Computed values

Task: estimate the binary-encounter-Bethe (BEB) theory on G0W0 levels//ωB97X-D3(BJ) result for gaseous CBrI2 (name: bromodiiodomethyl radical) (remark: not checked against measurements).
Answer: electron-impact total ionization cross section (TICS) at 8 eV 0.00503 Å², electron-impact total ionization cross section (TICS) at 10 eV 0.321 Å², electron-impact total ionization cross section (TICS) at 12 eV 1.94 Å², electron-impact total ionization cross section (TICS) at 15 eV 4.98 Å², electron-impact total ionization cross section (TICS) at 20 eV 9.31 Å² and electron-impact total ionization cross section (TICS) at 30 eV 14.3 Å²

Task: estimate the binary-encounter-Bethe (BEB) theory on G0W0 levels//ωB97X-D3(BJ) result for gaseous ScCp2 (name: bis(cyclopentadienyl)scandium) (remark: not checked against measurements).
Answer: electron-impact total ionization cross section (TICS) at 8 eV 0.638 Å², electron-impact total ionization cross section (TICS) at 10 eV 2.00 Å², electron-impact total ionization cross section (TICS) at 12 eV 3.76 Å², electron-impact total ionization cross section (TICS) at 15 eV 7.20 Å², electron-impact total ionization cross section (TICS) at 20 eV 13.2 Å² and electron-impact total ionization cross section (TICS) at 30 eV 21.7 Å²